{"formula": "MgKCsSe₂", "sg": "I4̄m2, No. 119", "xc": "DFT-HSE06", "volume [Å³/atom]": 35.7}